First-principles data

Formula & Space group & Functional & Result & measured \\
\hline
D019 Co3Pt & P63/mmc & r²SCAN & magnetic moment at the Co site 2.05 Bohr magnetons; magnetic moment at the Pt site 0.35 Bohr magnetons & - \\
MnRh$_6$Al$_5$ & Cmmm, #65 & r²SCAN & magnetic moment at the Mn site 3.93 Bohr magnetons & - \\
YPu$_2$I$_6$ & C2/m, #12 & r2SCAN+rVV10 & magnetic moment at the Pu site 5.48 Bohr magnetons & - \\
TiFe7 & Im-3m & r²SCAN & magnetic moment at the Ti site -1.11 Bohr magnetons & - \\
NiPd$_5$Cu$_2$ & Pbam, #55 & r²SCAN & magnetic moment at the Ni site 1.17 Bohr magnetons & - \\
Mn2NiPt5 & Pbam & r²SCAN & magnetic moment at the Mn site 3.97 Bohr magnetons; magnetic moment at the Ni site 1.00 Bohr magnetons & - \\
VFe$_5$ & P4/mmm, #123 & r²SCAN & magnetic moment at the V site -1.54 Bohr magnetons & - \\
NaTlUCl6 & P-31c & r2SCAN+U & magnetic moment at the U site 1.89 Bohr magnetons & - \\
MgZr$_4$Co$_2$In$_4$ & P2/m, #10 & r²SCAN & magnetic moment at the Mg site 0.05 Bohr magnetons & - \\
K$_2$NaCdF$_6$ & P2$_1$/c, #14 & r²SCAN & magnetic moment at the Cd site 0.21 Bohr magnetons & - \\
LiHgPu$_2$O$_8$ & Cmmm, #65 & r²SCAN & magnetic moment at the Pu site 1.44 Bohr magnetons & - \\
CrNi$_5$ & Cmmm, #65 & r²SCAN & magnetic moment at the Cr site 2.40 Bohr magnetons & - \\
CsRbNbF$_6$ & P-31c, #163 & r²SCAN & magnetic moment at the Nb site 0.48 Bohr magnetons & - \\
HfTiZnAl & P4mm, #99 & r²SCAN & magnetic moment at the Hf site 0.06 Bohr magnetons; magnetic moment at the Ti site 0.77 Bohr magnetons & - \\
triiron aluminide (Fe$_3$Al) & P2/m, #10 & r²SCAN & magnetic moment at the Al site -0.11 Bohr magnetons & - \\
Ca$_2$MnRuO$_6$ & P2$_1$/m, #11 & r2SCAN+U & magnetic moment at the Mn site 3.29 Bohr magnetons; magnetic moment at the Ru site -1.42 Bohr magnetons & - \\
CsMgCrCl$_6$ & P312, #149 & r2SCAN+U+rVV10 & magnetic moment at the Cr site 2.75 Bohr magnetons & - \\
Sr$_2$NiNbO$_6$ & C2/m, #12 & r2SCAN+U & magnetic moment at the Ni site 1.23 Bohr magnetons; magnetic moment at the Nb site 0.03 Bohr magnetons & - \\
VMnFeCo & F-43m, #216 & r²SCAN & magnetic moment at the V site -1.94 Bohr magnetons; magnetic moment at the Mn site 3.10 Bohr magnetons; magnetic moment at the Fe site 2.82 Bohr magnetons; magnetic moment at the Co site 1.68 Bohr magnetons & - \\
LaNpO$_2$S & P3m1, #156 & r²SCAN & magnetic moment at the Np site 3.28 Bohr magnetons & - \\
FeNi2Rh & I4/mmm & r²SCAN & magnetic moment at the Fe site 3.23 Bohr magnetons; magnetic moment at the Ni site 0.86 Bohr magnetons; magnetic moment at the Rh site 0.86 Bohr magnetons & - \\
Li$_2$CePuF$_8$ & I-4, #82 & r2SCAN+U & magnetic moment at the Ce site 0.95 Bohr magnetons; magnetic moment at the Pu site 4.46 Bohr magnetons & - \\
LaCo$_5$Zn$_7$ & Imm2, #44 & r²SCAN & magnetic moment at the La site -0.09 Bohr magnetons & - \\
AgCoI$_4$ & I-4, #82 & r2SCAN+U+rVV10 & magnetic moment at the Ag site -0.07 Bohr magnetons; magnetic moment at the Co site 2.51 Bohr magnetons; magnetic moment at the I site -0.06 Bohr magnetons & - \\
MnV$_3$S$_8$ & P6$_3$mc, #186 & r²SCAN & magnetic moment at the Mn site 3.12 Bohr magnetons; magnetic moment at the V site 1.13 Bohr magnetons & - \\
Na$_3$Np$_2$TiS$_6$ & C2/m, #12 & r²SCAN & magnetic moment at the Np site 3.58 Bohr magnetons; magnetic moment at the Ti site 0.94 Bohr magnetons & - \\
FeCoZn & I4mm & r²SCAN & magnetic moment at the Fe site 2.99 Bohr magnetons; magnetic moment at the Co site 1.84 Bohr magnetons; magnetic moment at the Zn site -0.05 Bohr magnetons & - \\
AlAmO$_3$ & I4/mcm, #140 & r²SCAN & magnetic moment at the Am site 5.56 Bohr magnetons & - \\
CoNi & R-3m, #166 & r²SCAN & magnetic moment at the Co site 1.96 Bohr magnetons; magnetic moment at the Ni site 0.77 Bohr magnetons & CoNi (Fm-3m): ordered moment = 1.8 μB (for Co, neutron diffraction), ordered moment = 0.6 μB (for Ni, neutron diffraction) \\
Am(SO$_4$)$_2$·4H$_2$O & Fddd, #70 & r2SCAN+rVV10 & magnetic moment at the Am site 4.74 Bohr magnetons & - \\
V3MoRu2 & P4/mmm & r²SCAN & magnetic moment at the Mo site -0.08 Bohr magnetons; magnetic moment at the Ru site -0.10 Bohr magnetons & - \\
SrNi$_2$GeN & Cmcm, #63 & r²SCAN & magnetic moment at the Ni site 0.35 Bohr magnetons; magnetic moment at the N site 0.29 Bohr magnetons & - \\